When copper dissolved at low concentration in TaW3 (Cmcm, no. 63) is calculated with DFT (r2SCAN), the copper heat of solution is 1.85 eV, the solution enthalpy ΔH_sol of Cu at the solid solubility limit is 1.85 eV and the lattice volume change per dissolved copper atom is -3.9 Å³.

We ran DFT (r2SCAN) on a dilute Cu solute in TcCoB (Pnma) and found that its copper heat of solution is 0.84 eV, its solution enthalpy ΔH_sol of Cu at the solid solubility limit is 0.84 eV, its lattice volume change per dissolved copper atom is 1.4 Å³ and its enthalpy of solution at saturation relative to that from the pure element is 0.00 eV.

We ran DFT (r2SCAN) on a dilute Cu solute in HfTi2Mo3C6 (R3m) and found that its copper heat of solution is 3.29 eV, its solution enthalpy ΔH_sol of Cu at the solid solubility limit is 3.29 eV, its lattice volume change per dissolved copper atom is 9.0 Å³ and its enthalpy of solution at saturation relative to that from the pure element is 0.00 eV.

When copper dissolved at low concentration in ordered W0.25Mo0.75 (Fm-3m, no. 225) is calculated with DFT (r2SCAN), the copper heat of solution is 1.15 eV, the solution enthalpy ΔH_sol of Cu at the solid solubility limit is 1.15 eV, the lattice volume change per dissolved copper atom is -3.4 Å³ and the enthalpy of solution at saturation relative to that from the pure element is 0.00 eV.

When copper dissolved at low concentration in Ti6N5 (C2/m, no. 12) is calculated with DFT (PBEsol), the copper heat of solution is 2.80 eV, the solution enthalpy ΔH_sol of Cu at the solid solubility limit is 2.80 eV, the lattice volume change per dissolved copper atom is 0.5 Å³ and the enthalpy of solution at saturation relative to that from the pure element is 0.00 eV.

We ran DFT (r2SCAN) on a dilute Cu solute in Hf5Ta2W2C9 (P-3m1) and found that its copper heat of solution is 2.90 eV, its solution enthalpy ΔH_sol of Cu at the solid solubility limit is 2.90 eV, its lattice volume change per dissolved copper atom is 9.6 Å³ and its enthalpy of solution at saturation relative to that from the pure element is 0.00 eV.

When a dilute Cu solute in ScHfW3C5 (P3m1) is calculated with DFT (r2SCAN), the copper heat of solution is 3.00 eV, the solution enthalpy ΔH_sol of Cu at the solid solubility limit is 3.00 eV, the lattice volume change per dissolved copper atom is 10.1 Å³ and the enthalpy of solution at saturation relative to that from the pure element is 0.00 eV.

When copper dissolved at low concentration in tantalum(IV) carbide (P6_3/mmc, no. 194) is calculated with DFT (r2SCAN), the copper heat of solution is 2.30 eV, the solution enthalpy ΔH_sol of Cu at the solid solubility limit is 2.30 eV, the lattice volume change per dissolved copper atom is -0.5 Å³ and the enthalpy of solution at saturation relative to that from the pure element is 0.00 eV.

We ran DFT (r2SCAN) on a dilute Cu solute in W3MoC4 (Imm2) and found that its copper heat of solution is 4.07 eV, its solution enthalpy ΔH_sol of Cu at the solid solubility limit is 4.07 eV, its lattice volume change per dissolved copper atom is -0.9 Å³ and its enthalpy of solution at saturation relative to that from the pure element is 0.00 eV.

We ran DFT (r2SCAN) on copper dissolved at low concentration in Hf2NbOs4Ga (P4/mmm, no. 123) and found that its copper heat of solution is 0.95 eV, its solution enthalpy ΔH_sol of Cu at the solid solubility limit is 1.00 eV, its lattice volume change per dissolved copper atom is -0.6 Å³ and its enthalpy of solution at saturation relative to that from the pure element is 0.05 eV.

We ran DFT (r2SCAN) on copper dissolved at low concentration in Ti3TaC4 (Pm-3m, no. 221) and found that its copper heat of solution is 1.91 eV, its solution enthalpy ΔH_sol of Cu at the solid solubility limit is 1.91 eV, its lattice volume change per dissolved copper atom is 8.3 Å³ and its enthalpy of solution at saturation relative to that from the pure element is 0.00 eV.

We ran DFT (r2SCAN) on copper dissolved at low concentration in TaW4 (I4/m, no. 87) and found that its copper heat of solution is 1.94 eV, its solution enthalpy ΔH_sol of Cu at the solid solubility limit is 1.94 eV, its lattice volume change per dissolved copper atom is -2.5 Å³ and its enthalpy of solution at saturation relative to that from the pure element is 0.00 eV.

We ran DFT (r2SCAN) on copper dissolved at low concentration in HfTi2C2 (R-3m, no. 166) and found that its copper heat of solution is 0.73 eV, its solution enthalpy ΔH_sol of Cu at the solid solubility limit is 1.12 eV, its lattice volume change per dissolved copper atom is 8.5 Å³ and its enthalpy of solution at saturation relative to that from the pure element is 0.39 eV.

We ran DFT (r2SCAN) on copper dissolved at low concentration in Co8Ni (I4/mmm, no. 139) and found that its copper heat of solution is 0.32 eV, its solution enthalpy ΔH_sol of Cu at the solid solubility limit is 0.32 eV, its lattice volume change per dissolved copper atom is 0.9 Å³ and its enthalpy of solution at saturation relative to that from the pure element is 0.00 eV.

We ran DFT (r2SCAN) on copper dissolved at low concentration in Ti2BC (P2_1/m, no. 11) and found that its copper heat of solution is 2.04 eV, its solution enthalpy ΔH_sol of Cu at the solid solubility limit is 2.14 eV, its lattice volume change per dissolved copper atom is 9.6 Å³ and its enthalpy of solution at saturation relative to that from the pure element is 0.10 eV.

We ran DFT (r2SCAN) on copper dissolved at low concentration in Fe3Co4Zn (Im-3m, no. 229) and found that its copper heat of solution is 0.07 eV, its solution enthalpy ΔH_sol of Cu at the solid solubility limit is 0.22 eV, its lattice volume change per dissolved copper atom is -0.6 Å³ and its enthalpy of solution at saturation relative to that from the pure element is 0.15 eV.